Calculated properties

[r2SCAN] S₂Se₃TeZn₆ [P1, triclinic], -1.5% [001] uniaxial strain: longest distance from Te to its first shell of neighbours = 2.596 Å, mean transverse strain = 0.441 %
[PBEsol] ordered GeS₀.₅Te₀.₅ [Cm, monoclinic], -1% (001) biaxial strain: longest distance from Te to its first shell of neighbours = 3.081 Å, strain normal to the (001) plane = 0.785 %
[r2SCAN+rVV10] gamma-GeTe (remark: doubtful: a label or description may not fit the structure that was computed): longest distance from Te to its first shell of neighbours = 3.196 Å
[HSE06] CdSeTe₂Zn₂ [P2, monoclinic], +1.2% [010] uniaxial strain: longest distance from Te to its first shell of neighbours = 2.851 Å, mean transverse strain = -0.404 %
[r2SCAN] PbGe2Te3 [Cm], +2% biaxial strain in the (001) plane: longest distance from Te to its first shell of neighbours = 3.701 Å, strain normal to the (001) plane = -1.661 %
[HSE06] AuCsMgTe₂ [Cmme, orthorhombic], -3% (010) biaxial strain: longest distance from Te to its first shell of neighbours = 2.821 Å, strain normal to the (010) plane = 2.452 %
[r2SCAN] Ag₂CdGeSe₃Te [Cm, monoclinic], +1.6% (010) biaxial strain: longest distance from Te to its first shell of neighbours = 2.865 Å, strain normal to the (010) plane = -1.564 %
[r2SCAN] ordered Mg₀.₅Cd₀.₅S₀.₅Te₀.₅ [Pmm2, orthorhombic], -1.5% (001) biaxial strain: longest distance from Te to its first shell of neighbours = 2.785 Å, strain normal to the (001) plane = 2.183 %
[PBEsol] CuGaHg₂STe₃ [Cm, monoclinic], +1.2% (001) biaxial strain: longest distance from Te to its first shell of neighbours = 2.808 Å, strain normal to the (001) plane = -1.554 %
[r2SCAN] Sc₂Te₃ [C2/c, monoclinic], at 6 GPa: longest distance from Te to its first shell of neighbours = 2.865 Å, change in volume = -10.80 %
[PBEsol] STe [P1, triclinic]: longest distance from Te to its first shell of neighbours = 2.560 Å
[r2SCAN] FeNi₂Te₄ [C2/m, monoclinic], at 10 GPa: longest distance from Te to its first shell of neighbours = 2.628 Å, change in volume = -8.799 %
[r2SCAN+D3(BJ)] ordered Hf₃Te₀.₅Se₁.₅ [Amm2, orthorhombic]: longest distance from Te to its first shell of neighbours = 3.127 Å
[HSE06] BeCd₄Se₃Te₂ [Imm2, orthorhombic], at 1 GPa: longest distance from Te to its first shell of neighbours = 2.787 Å, change in volume = -1.924 %
[HSE06] SSnTe [I2₁2₁2₁, orthorhombic], -2% [100] uniaxial strain: longest distance from Te to its first shell of neighbours = 2.743 Å, mean transverse strain = 0.402 %
[r2SCAN] Cu₂GeHgSe₂Te₂ [Fmm2, orthorhombic], +1.6% (010) biaxial strain: longest distance from Te to its first shell of neighbours = 2.803 Å, strain normal to the (010) plane = -1.145 %
[HSE06] ordered CdSe₀.₂₅Te₀.₇₅ [Pm, monoclinic], -1% (001) biaxial strain: longest distance from Te to its first shell of neighbours = 2.861 Å, strain normal to the (001) plane = 1.002 %
[r2SCAN] CdZn2Te3 [Cc], +1.5% biaxial strain in the (001) plane: longest distance from Te to its first shell of neighbours = 2.853 Å, strain normal to the (001) plane = -0.970 %
[r2SCAN+D3(BJ)] Ga₃Se₂Te [Cm, monoclinic], +1% (001) biaxial strain: longest distance from Te to its first shell of neighbours = 2.656 Å, strain normal to the (001) plane = -0.315 %
[r2SCAN] ordered RbLiTe₀.₅Se₀.₅ [Imma, orthorhombic], +2% [001] uniaxial strain: longest distance from Te to its first shell of neighbours = 2.900 Å, mean transverse strain = -0.481 %
[HSE06] AlGaTe₃ [Cc, monoclinic], +2% (100) biaxial strain: longest distance from Te to its first shell of neighbours = 2.697 Å
[HSE06] CaHfNa₂Te₄ [P2/m, monoclinic], -2.4% (001) biaxial strain: longest distance from Te to its first shell of neighbours = 3.303 Å, strain normal to the (001) plane = 1.802 %
[HSE06] F₂TeTh [Pmmn, orthorhombic], -1.6% [001] uniaxial strain: longest distance from Te to its first shell of neighbours = 3.725 Å, mean transverse strain = 0.529 %
[PBEsol] MnTe [Cmc21], -2.4% biaxial strain in the (100) plane: longest distance from Te to its first shell of neighbours = 2.652 Å, strain normal to the (100) plane = 2.889 %